{"compound": "gas-phase dissociative ionization e⁻ + AlMe2(CH2tBu) → AlMe(CH2tBu) + CH3⁺ + 2 e⁻", "method": "r2SCAN-D4//ωB97X-D3(BJ)", "remark": "not checked against measurements", "thermochemical threshold energy at 0 K [eV]": 13.38}
{"compound": "surface decomposition of MoH2* to MoH* + H* on the Si termination of tetragonal-phase MoSi2(112)", "method": "RPBE//rev-vdW-DF2", "remark": "the barrier may be too low, as DFT didn't follow the whole path", "activation barrier from the adsorbed reactant [eV]": 0.65}